| crystal | space group | method | valence-band spin-splitting energy [meV] | α (VB spin splitting) [eV Å] | CB spin splitting [meV] | coefficient α of the linear-in-k spin splitting in the conduction band [eV Å] |
|---|---|---|---|---|---|---|
| orthorhombic Sr<sub>2</sub>Bi<sub>2</sub>O<sub>7</sub> | No. 74 | r2SCAN with spin–orbit coupling | 0.00 | 0.00 | 0.00 | 0.00 |
| monoclinic C<sub>10</sub>H<sub>8</sub>O<sub>4</sub> | No. 15 | r2SCAN with spin–orbit coupling | 0.00 | 0.00 | 0.00 | 0.00 |
| monoclinic AcInO<sub>2</sub>Se | No. 11 | r2SCAN with spin–orbit coupling | 0.00 | 0.00 | 0.00 | 0.00 |
| C14H16Ag2F6N6O8S2 | C2/m | r2SCAN with spin–orbit coupling | 0.00 | 0.00 | 0.00 | 0.00 |